Within DD-PBE0 on HSE06 geometries, a Mn dopant on a Si site in zinc-blende Si$_{0.5}$Ge$_{0.5}$ (an ordered alloy, charge 0, spin 3/2, about C3v symmetry, nucleus: Si with 4 Ge at 2.37 to 2.40 Å, 4.01 Å from the atom with the most spin, mean of 3 alike) (remark: may be spin-contaminated; sensitive to the k-mesh) is found to have an integrated spin magnetization in the atom's Voronoi volume of 0.010 electrons.

One impact of a neutral 25 eV Ar atom on Si(100)-(2×1), with one H on each dimer atom, after adding 2.5 HCl per nm² (normal incidence, impact parameters 0.89 Å to H (0.8 Å deep) and 0.40 Å to Si (2.1 Å deep), slab at 0 K, depth measured from the topmost host atom, positive inward) was studied in r2SCAN molecular dynamics (remark: one trajectory, not a mean), where its slab kinetic energy at 35.1 fs equals 9.68 eV, its slab kinetic energy at 56.8 fs equals 15.38 eV, its slab kinetic energy at 131.9 fs equals 5.74 eV, its slab kinetic energy at 209.3 fs equals 8.13 eV, its slab kinetic energy at 296.5 fs equals 7.15 eV and its slab kinetic energy at 353.7 fs equals 7.94 eV.

Ge-O bond breaking by HF(aq) in GeO$_2$ modeled as a Ge(OH)$_3$-OGe(OH)$_3$ cluster (1 further explicit water, etchant at 1 mol/L, associative path) was studied in LC-ωPBE-D3(BJ)/SMD//B3LYP-D4 (remark: this method missed its lab check), where its ΔG(separated reactants → reactant complex) at 25 °C equals 18.1 kJ/mol, its first transition-state free energy with respect to infinitely separated reactants (germanium–fluorine bond formation and hydrogen transfer, 25 °C) equals 40.2 kJ/mol, its free-energy difference at 25 °C (first intermediate, an adduct, minus separated reactants) equals 28.5 kJ/mol, its ΔG(separated reactants → adduct Int2) at 25 °C equals 12.0 kJ/mol, its TS3 Gibbs energy vs. free reactants (2 H transfers, 25 °C) equals 37.6 kJ/mol and its ΔG(INT3, adduct) vs. separated reactants at 25 °C equals 17.2 kJ/mol.

Within DD-r2SCAN, a N–H defect pair (N$_\text{O}$–H$_\text{i}$) in monoclinic Ga$_2$O$_3$ (O site with Ga coordination number 3 and average bond distance 1.87 Å, supercell moment 1 μB for charge +1, 0 μB for charge 0, metastable atomic arrangement for charge +1) (remark: one charge is never the lowest (negative U)) is found to have an offset ΔQ of the potential energy curve minima for charge states +1 and 0 of 3.49 amu^½ Å and a maximum atomic displacement between charge states +1 and 0 of 0.25 angstrom.

an additional He atom in a-Ta$_4$N$_5$ (in one cell, at the highest saddle of the easiest endless path, with nearby atoms Ta 1.88, N 2.10, Ta 2.11, Ta 2.28 Å away, without zero-point energy) was studied in RPBE on rescaled r2SCAN geometries (remark: not checked against measurements; for H in metallic glasses such barriers are mostly above the measured ones; a learned potential made the glass), where its E$_P$ per atom, from He gas equals 4.10 eV and its diffusion barrier equals 3.32 eV.

S_O near the interface of monolayer MoS$_2$ capped with amorphous HfO$_2$ (distance to interface 1 = 1.2 Å, in a-HfO$_2$, Hf coordination number 3) was studied in r2SCAN+rVV10 (remark: one site in one model; includes a wider rearrangement of the stack; the same calculation in HSE06 missed its lab check), where its effective correlation energy U for defect charge q = +1 equals -0.65 eV.

Within r2SCAN+rVV10 on rev-vdW-DF2 geometries, an ordered monolayer of the phosphonic acid C12H11O3P (R-PO(OH)2 → RPO3H* + H*, R = biphenyl-4-yl, H* on a surface anion) on unfunctionalized GaN(10$\bar{1}$0) (grafting density 3.04 molecules/nm², 1 per simulation cell) (remark: not checked against measurements; protons moved, so the layer isn't quite the equation's product) is found to have a ΔE$_{rxn}$ per molecule (vs uncoated surface + gas, negative if favourable) of -6.14 eV.

the gas-phase ligand-exchange reaction ScHBr$_2$ + BH$_3$ → ScH$_2$Br + BH$_2$Br was studied in collision-limit rate theory on ωB97M-V//ωB97X-D3(BJ) (remark: not checked against measurements; no saddle was found, and the real rate may be far lower; the pair may be trapped as a complex), where its log10 of an upper limit on the rate constant (cm³ molecule⁻¹ s⁻¹) at 100 °C in the high-pressure limit equals -27.6, its log10 of an upper limit on the rate constant (cm³ molecule⁻¹ s⁻¹) at 200 °C in the high-pressure limit equals -23.6, its log10 of an upper limit on the rate constant (cm³ molecule⁻¹ s⁻¹) at 300 °C in the high-pressure limit equals -20.9 and its log10 of an upper limit on the rate constant (cm³ molecule⁻¹ s⁻¹) at 400 °C in the high-pressure limit equals -19.0.

Within PBEsol on r2SCAN+rVV10 geometries, rutile TiO$_2$ codoped with 1 Y_Ti and 1 Sb_Ti per 16 f.u. (lowest-energy configuration found, relaxed to zero stress, space group Cm, parent rutile axes with a ≤ b) (remark: not checked against measurements; the rutile cell can't hold a distortion that may lower it) is found to have an average a-axis dynamical effective charge of titanium of 6.03 e, a mean titanium dynamical effective charge along the b axis of 6.03 e, a mean cc component of the Born effective charge tensor of Ti of 7.25 e, an average a-axis dynamical effective charge of yttrium of 4.33 e, a mean yttrium dynamical effective charge along the b axis of 4.33 e and a mean cc component of the Born effective charge tensor of Y of 4.98 e.

Within DFT-r2SCAN, a Bi–Si defect pair (Bi$_\text{Ge}$–Si$_\text{Ge}$) in Ge-I (at the measured lattice, charge +1, C3v symmetry, atom: the defect's Si, with 3 Ge and 1 Bi as neighbours) is found to have an Einstein frequency along the stiffest axis (all other atoms fixed) of 357 cm⁻¹, a ν̃_E (intermediate-stiffness axis, all other atoms fixed) of 357 cm⁻¹ and an Einstein-oscillator wavenumber ν̃_E for one atom vibrating along its axis of smallest force constant in an otherwise rigid lattice of 324 cm⁻¹.

C on S's site next to C on S's site in 2H-MoS2 (space group P63/mmc) (2H polytype, at the measured lattice, charge -2, D3h symmetry, local vibrational mode: the 2nd highest of 4, shared by the defect's C and C, 2-fold degenerate) was studied in DFT-HSE06, where its mode frequency (harmonic) equals 710 cm⁻¹.

the gas-phase protolysis Ir(EtCp)(CO)2 + HI → IrI(CO)2 + EtCpH (EtCpH: 1-ethylcyclopentadiene) was studied in ωB97X-D3(BJ), where its distance between the Ir and C atoms of the reacting bond in the first reactant equals 2.23 angstrom, its Mayer bond order in reactant 1 of the Ir–C bond involved in the reaction equals 1.79, its Hirshfeld partial charge on the Ir atom of the first reactant equals 0.04 e, its internuclear distance of the reacting H–I bond in the second reactant equals 1.61 angstrom and its Mayer bond order in reactant 2 of the H–I bond involved in the reaction equals 0.99.

Within r2SCAN on rescaled PBEsol geometries, a freestanding [0001]-oriented nanowire, 1.34 nm in diameter, of Co (space group P6$_3$/mmc, hexagonal) (54-atom repeat unit, axial transport at 300 K) (remark: not checked against measurements; a lower magnetic state may have been missed; the k-mesh may miscount a channel) is found to have a conductance in the ballistic limit (Fermi energy shifted by -0.2 eV) of 17.8 G₀, a conductance in the ballistic limit (Fermi energy shifted by -0.1 eV) of 17.5 G₀, a conductance in the ballistic limit (Fermi energy shifted by +0.1 eV) of 20.0 G₀ and a conductance in the ballistic limit (Fermi energy shifted by +0.2 eV) of 20.9 G₀.

a cluster of 3 Ag atoms on a MoSe$_2$ monolayer (lowest-energy flat-lying configuration) was studied in r2SCAN+rVV10 (remark: the program warned about an electronic state), where its minimum Ag-Ag interatomic distance in the cluster equals 2.62 angstrom, its nearest-neighbour distance to surface Se equals 2.80 angstrom, its overall charge state of the cluster from Bader charge analysis equals 0.43 e, its cluster-projected net spin moment, Hirshfeld scheme equals 0.4 μ_B and its energy to detach the cluster from the support with its shape held frozen (positive if bound) equals 1.59 eV.

Within HISS, W_Hf near the interface of monolayer WS$_2$ capped with amorphous HfO$_2$ (2.3 Å into the amorphous HfO2 from interface 1, at a site bonded to 6 O, Fermi level at the VBM of monolayer WS2, against bcc W and hcp Hf) (remark: one site in one model; not converged with the cell's size; a hybrid's energy for a metal is a doubtful reference; not checked against measurements) is found to have an E$_{form}$(q = +2) of 1.21 eV.

Within ωB97M-V/SMD//B3LYP-D4, Si-Si bond oxidation in an aqueous medium with HO$_2$⁻ as the oxidant (silicon represented by a Si(SiH$_3$)(OH)$_2$-SiH$_3$ cluster) (1 mol L⁻¹ etchant, stepwise oxidation mechanism, no extra explicit waters) (remark: this method missed its lab check; with so few waters the barrier may be far off) is found to have a maximum Gibbs energy rise from the reactants or any minimum to a later transition state at 25 °C of 24.9 kJ/mol and a log₁₀(k$_{TST}$/s⁻¹) per bond (25 °C, [etchant] = 1 M) of 8.4.

Within rev-vdW-DF2, the H-transfer step from adsorbed CH$_3$CHOH to the Pt(111) surface, CH$_3$CHOH* → CH$_3$COH* + H* (remark: not checked against measurements) is found to have a reaction energy with each species adsorbed separately of -0.41 eV.

Within r2SCAN on r2SCAN+rVV10 geometries, a polar o-phase (Pca21) HfO$_2$ (101) film with 8 layers of metal ions and vacuum on both sides (slab at -1.5% equibiaxial strain, polar axis along [001], coverage of 1 OH⁻ (positive face) and 1 H⁺ (negative face) per 35 Å²) (remark: not checked against measurements; the bare film is only metastable) is found to have an adsorption energy ΔE$_{ads}$ of H$_2$O on the bare slab, normalized per pair of surface charges added (negative if stabilizing) of -3.781 eV.

the aqueous cleavage of the Hf-O bond of Hf(OH)3-OY(OH)2(H2O) (a cluster model of doped or mixed HfO2) by H2O2 (keeping its O-O bond) (3 further explicit waters, etchant at 1 mol/L, a path on which the metal first binds the new group) was studied in PBE0-D3(BJ)/SMD//B3LYP-D4 (remark: this method missed its lab check; includes the metal's uptake of water; the metal may hold too few waters; forms with a further bridge, which can be much lower, were left out), where its relative free energy of the product complex (PC) at 25 °C, with the sum of the isolated reactants set to zero equals -82.5 kJ/mol.

Within HSE06 on r2SCAN geometries, an In atom (bonded to 5 O at 2.06 to 2.21 Å) in amorphous multicomponent oxide with In, Ga and Zn cations in a mole ratio of 3:2:1 (defect-free quenched configuration #6) (remark: such values missed their lab check, which had only other elements; a learned potential made the glass) is found to have a ¹¹⁵In quadrupolar coupling constant C_Q of -238 MHz.

gaseous VCl3(NEt2)⁺ (singlet, cation of: trichloro(diethylamido)vanadium) was studied in ωB97X-D3(BJ) (remark: the ion is at best metastable), where its ∠(Cl–V–N)_max equals 109 °.

the gas-phase abstraction WOF4 + SiH3 → WOF3 + SiH3F was studied in ωB97M-V//ωB97X-D3(BJ), where its Eckart-barrier tunneling enhancement factor at the highest saddle point at 100 °C equals 1, its Eckart-barrier tunneling enhancement factor at the highest saddle point at 200 °C equals 1, its Eckart-barrier tunneling enhancement factor at the highest saddle point at 300 °C equals 1 and its Eckart-barrier tunneling enhancement factor at the highest saddle point at 400 °C equals 1.

the aqueous equilibrium [RuO(OH)4] + C6H8O7 ⇌ [RuO2(C6H6O7)(H2O)] + 2 H2O (ligand, in any protonation state: citrate) was studied in LC-ωPBE-D3(BJ)/SMD//B3LYP-D4 with no outer waters (remark: not checked against measurements, and ωB97M-V/SMD's mean absolute error on binding constants is 9.3 log units), where its log10 equilibrium constant (25 °C) equals 4.3.

Within DFT-HSE06, a B interstitial in cubic BN (spin state with total moment 1 μB for defect charge +2 and 0 μB for defect charge +1) (remark: one charge is never the lowest (negative U)) is found to have an offset ΔQ of the potential energy curve minima for charge states +2 and +1 of 3.97 amu^½ Å and a maximum atomic displacement between charge states +2 and +1 of 0.88 angstrom.

The reaction Si-N + CH3OH → Si-OCH3 + H-N of one molecule with one Si-N bond in a-Si$_2$N$_2$O (bond selected as typical, Si–N distance 1.72 Å, first shell of 4 N for the attacked Si and 3 Si for the leaving N, Si–N–Si angles involving the bond 118°, 128°) was studied in r2SCAN+rVV10 (remark: this method missed its lab check on reaction energies; a learned potential made the glass; other bonds change too; the attacked bond doesn't fully break), where its energy change on reaction, starting from the free gas and the gas-free glass (negative when favoured) equals 1.94 eV.

the prereaction complex for the insertion TaF$_5$(g) + SiHCl(g) → Ta(SiHClF)F$_4$(g) (in the singlet electronic state) was studied in ωB97X-D3(BJ), where its entropy relative to the separated reactants at 298 K and 1 bar equals -159.3 J/(mol K), its internuclear distance R(Ta–Cl) of the additional bond between the two reactant fragments equals 2.50 angstrom, its Mayer bond order (MBO) of the additional Ta–Cl bond linking the reactants equals 0.60 and its overall charge on the first reactant's atoms by Hirshfeld (stockholder) partitioning equals -0.04 e.

Within DFT-r2SCAN, a Ga atom (bonded to 4 O; 3.50 Å from the defect) at an O vacancy (charge 0; the missing O was bonded to 2 Ga and 1 Zn; nearest metals Ga at 1.6 Å, Ga at 1.7 Å, Zn at 2.6 Å, Ga at 3.0 Å and Ga at 3.3 Å) in amorphous Ga-Zn mixed oxide with a molar Ga-to-Zn ratio of 5:1 (remark: not checked against measurements; a learned potential made the glass; with the core hole its sign may differ) is found to have an initial-state Ga 1s binding energy relative to the average for gallium in the defect-free film of 0.02 eV and an initial-state Ga 1s core-level binding energy shift relative to the same atom in the defect-free structure of 0.15 eV.

Within rev-vdW-DF2, an ordered monolayer of the carboxylic acid C11H5F17O2 (R-COOH → RCOO* + ½ H2, R = 1H,1H,2H,2H-perfluorodecyl) on unfunctionalized RuAl(110) (grafting density 2.66 molecules/nm², 1 per simulation cell) (remark: not checked against measurements; r2SCAN+rVV10's magnetism here may be an artefact) is found to have a ΔE$_{rxn}$ per molecule (vs uncoated surface + gas, negative if favourable) of -2.02 eV, a grafting energy per unit area from the vapour onto the ungrafted surface (negative = favourable) of -5.4 eV/nm² and a bare-substrate work function of 4.94 eV.

the reaction Ir(hfac)(CO)2(g) + 5/2 O3(g) → Ir(s) + CF3CHO(g) + 3/2 CF2O(g) + 1/2 CO2(g) + 3 CO(g) + 5/2 O2(g) (hfac: hexafluoroacetylacetonate) was studied in RPBE//rev-vdW-DF2 (remark: this method missed its lab check, putting depositions too far uphill), where its reaction energy (electronic) equals -6.21 eV, its Gibbs free energy change at 200 °C for gaseous reactants and products each at 1 bar equals -10.32 eV, its Gibbs free energy change at 300 °C for gaseous reactants and products each at 1 bar equals -11.12 eV and its Gibbs free energy change at 400 °C for gaseous reactants and products each at 1 bar equals -11.91 eV.

Within ωB97M-V/SMD//B3LYP-D4, the first intermediate in the aqueous cleavage of the Si-O bond of SiF$_3$-OSiF$_3$ (a cluster model of SiO$_2$) by water (helped by H$_3$PO$_4$) (3 further explicit waters, etchant at 1 mol/L, associative path; at this point: adduct) is found to have a Wiberg bond order (WBO) of the silicon–oxygen bond to the leaving group of 0.63, an IAO net charge q(Si) of the central atom of 2.06 e and a q$_{IAO}$(leaving O) of -1.03 e.

Within HSE06 (partly with r2SCAN force constants) + T-matrix and Boltzmann transport, a Cr dopant on an In site in cubic InP (space group F$\bar{4}$3m, cubic) (charge state 0, 3 unpaired spins, defect concentration 1e20 cm⁻³) (remark: the same calculation in r2SCAN missed its lab check; leaves out scattering by the defect's spin or reorientation; rough, as its electronic state depends on the k-points; rough, as an atom is too loosely held to be harmonic) is found to have a lattice thermal conductivity (LTC) at T = 200 K of 11.6 W/m·K, a lattice thermal conductivity (LTC) at T = 400 K of 9.17 W/m·K and a lattice thermal conductivity (LTC) at T = 600 K of 7.40 W/m·K.

An O interstitial in ordered Hf$_{0.5}$Zr$_{0.5}$O$_2$ (space group Pc, monoclinic) (spin state with total moment 0 μB for defect charge +2 and 1 μB for defect charge +1, metastable form of the defect at charge +1) was studied in DFT-r2SCAN (remark: one charge is never the lowest (negative U); this method missed its lab check), where its E(2+/+) - E$_{VBM}$ equals 0.46 eV and its E$_{CBM}$ - E(2+/+) equals 4.00 eV.